Simulation summary

LiGaSe2 (space group I-42d) | LDA (remark: doubtful: it includes the strain energy of another functional's geometry) | formation enthalpy: -0.91 eV per atom